First-principles data

| Formula | Space group | System | Theory | Remark | Result |
|---|---|---|---|---|---|
| YSc$_{5}$S$_{6}$ | C2/m, #12 | - | DFT-r2SCAN | - | cell length a 6.453 Å; cell parameter along the b axis 11.16 Å; c 6.452 Å |
| ZrPdSn | Pnma | (010) surface, 9.0 Å film | DFT-r2SCAN | doubtful: it includes the strain energy of another functional's geometry | specific surface energy 1.48 J m-2 |
| La$_{2}$PtPd | R$\bar{3}$m, #166 | (11$\bar{2}$0) face, 8.4 Å thick | HISS | - | theoretical energy band gap 0.00 eV |
| Sc$_{2}$IrCo | Fm$\bar{3}$m, #225 | (110) face, 4.4 Å thick | DFT-HSE06 | - | theoretical energy band gap 0.00 eV |
| K$_{2}$PbSn$_{2}$Se$_{4}$ | C2/m, #12 | (010) face, 6.2 Å thick | DFT-r2SCAN | - | specific surface energy 0.35 J m-2 |
| In2Ga2Se3Te | Pm | sheet, 1 layer | HISS | - | theoretical energy band gap 2.54 eV |
| Cd$_{3}$Hg$_{3}$S$_{4}$Se$_{2}$ | P3m1, #156 | P on the Se site (PSe) (next to 4 Cd), on 1 of 6 sublattice sites | DFT-PBEsol | doubtful | net spin magnetization integrated over the cell 0.308 Bohr magnetons; largest local spin magnetic moment μ$_{spin}$ 0.042 Bohr magnetons |
| La2Rh2Ga | Cmce | - | vdW-DF2 | - | density of electronic states g(E) within roughly 0.2 eV on either side of the Fermi level 0.844 states/eV per atom |
| Ti$_{4}$C$_{2}$AsP | P$\bar{6}$m2, #187 | (11$\bar{2}$0) face, 6.3 Å thick | DFT-r2SCAN | - | density of electronic states g(E) within roughly 0.2 eV on either side of the Fermi level 0.629 states/eV per atom |
| TaWMo$_{2}$C$_{4}$ | P3m1, #156 | (11$\bar{2}$0) face, 5.8 Å thick | DFT (LDA) | - | density of electronic states g(E) within roughly 0.2 eV on either side of the Fermi level 0.574 states/eV per atom |
| Ta4TiC5 | R-3m | - | HSE03 | - | density of electronic states g(E) within roughly 0.4 eV on either side of the Fermi level 0.264 states/eV per atom |
| AgCuO$_{2}$ | P2$_{1}$/c, #14 | (001) face, 9.6 Å thick | MACE-MPA-0 (machine-learned potential) | - | specific surface energy 0.64 J m-2 |
| PdNiIn$_{3}$ | P$\bar{3}$m1, #164 | (10$\bar{1}$0) face, 3.8 Å thick | DFT-r2SCAN | doubtful | density of electronic states g(E) within roughly 0.2 eV on either side of the Fermi level 0.749 states/eV per atom |
| Sr$_{2}$ZnNSb | P2$_{1}$/m, #11 | neutral Sr-on-Zn antisite defect (SrZn), 30 atoms per supercell, pure elements as reference | DFT-PBEsol | - | formation enthalpy 1.35 eV |
| GdCuGe | P6$_{3}$/mmc, #194 | Sn on the Ge site (SnGe), on 1 of 8 sublattice sites | MACE-MPA-0 (machine-learned potential) | - | ΔE$_{sub}$ 0.52 eV |
| Hf6GaSb2 | P-62m | As substituting for Sb, 1 in 6 | DFT-r2SCAN | - | cell length a 7.471 Å; c 3.873 Å; mean dopant–neighbour distance over the 9 closest atoms 2.898 Å; volume change per atom -1.407 % |
| In$_{4}$Al$_{3}$As$_{6}$Sb | Cm, #8 | neutral As vacancy (VAs) (site 2 of 6), supercell size: 42 atoms | DFT-HSE06 | - | theoretical largest spacing between adjacent energy levels near the Fermi level 0.267 eV; theoretical gap between the highest occupied and lowest unoccupied levels 0.000 eV |
| Ca$_{4}$Sb$_{2}$S | I$\bar{4}$2d, #122 | neutral Ca interstitial (Ca$_{i}$), supercell size: 28 atoms | MS1 | doubtful | net spin magnetization integrated over the cell 1.991 Bohr magnetons |
| Hf$_{2}$SnS$_{5}$Te | P3m1, #156 | neutral Te interstitial (Te$_{i}$), supercell size: 36 atoms | mBEEF | doubtful | density of electronic states g(E) within roughly 0.4 eV on either side of the Fermi level 0.098 states/eV per atom |
| HfNiGe | Pnma, #62 | (100) face, 9.7 Å thick | SG4 | - | work function Φ 4.48 eV |
| CaLa$_{2}$P | R$\bar{3}$m, #166 | (11$\bar{2}$0) face, 6.0 Å thick | DFT-HSE06 | - | work function Φ 2.65 eV |
| CaB2NbO6 | R-3 | neutral Ca vacancy, 40-atom cell, from the pure elements | SevenNet-l3i5 (machine-learned potential) | - | formation enthalpy 3.57 eV |
| CsRbBi2S4 | C2 | (100) surface, 7.8 Å film | mBEEF | - | ionisation energy 4.53 eV |
| ordered CdS$_{0.75}$Se$_{0.25}$ | C2/m, #12 | (010) face, 3.9 Å thick | DFT-HSE06 | - | theoretical energy band gap 1.91 eV |
| Y$_{2}$InSn$_{2}$ | P4/mbm, #127 | (100) face, 7.7 Å thick | DFT-HSE06 | - | theoretical energy band gap 0.00 eV |
| hcp copper | - | - | DFT-PBEsol | - | density of electronic states g(E) within roughly 0.4 eV on either side of the Fermi level 0.347 states/eV per atom |
| WCrFeAl | F$\bar{4}$3m, #216 | neutral Al-on-W antisite defect (AlW), supercell size: 32 atoms | DFT-PBEsol | - | average nearest-neighbor outward relaxation at the defect site -0.004 Å; largest host-atom relaxation distance 0.020 Å |
| Ta$_{2}$W | I4/mmm, #139 | (001) face, 19.5 Å thick | DFT-PBEsol | - | specific surface energy 3.00 J m-2 |
| 6H-BaRuO3 | P63/mmc | N substituting for O (site 1 of 2), 1 in 18 | r²SCAN+D3(BJ)-ATM | - | density of electronic states g(E) within roughly 0.4 eV on either side of the Fermi level 0.605 states/eV per atom |
| Au9CuIn2 | P4/mmm | Ga substituting for Au (site 4 of 4), 1 in 18 | DFT-r2SCAN | - | c 13.20 Å; mean dopant–neighbour distance over the 12 closest atoms 2.900 Å; volume change per atom 0.483 % |
| Ti$_{3}$TaAl$_{2}$C$_{2}$ | P3m1, #156 | Nb on the Ti site (NbTi) (site 2 of 3), on 1 of 12 sublattice sites | DFT-r2SCAN | - | density of electronic states g(E) within roughly 0.4 eV on either side of the Fermi level 0.339 states/eV per atom |
| Ag$_{2}$CdSnSe$_{4}$ | Pm, #6 | Zn on the Cd site (ZnCd), on 1 of 4 sublattice sites | r²SCAN+D3(BJ) | - | theoretical gap between the highest occupied and lowest unoccupied levels 0.019 eV |